First-principles data

Calculations on the initial uptake of TaCl5 after the inhibitor aniline (100 Pa; a full layer wherever it stays) on bare Ru(0001) versus amorphous SiO2 with 4.1 OH per nm² (precursor at 10 Pa) with transition-state theory on r²SCAN+rVV10 (no better than guessing on published processes) (remark: this method missed its lab check on sticking probabilities; first steps on ideal surfaces, not a film's selectivity; one patch of a glass that a learned potential made; the slab has a lower form; this approach missed its lab check on selectivity; uptake on Ru(0001) may be too high) yield a log10 of the uptake rate on Ru(0001) over that on SiO2 (250 °C) of 0.0, a log10 of the uptake rate on Ru(0001) over that on SiO2 (400 °C) of 0.2 and a log10 of the uptake rate on Ru(0001) over that on SiO2 (550 °C) of -0.3.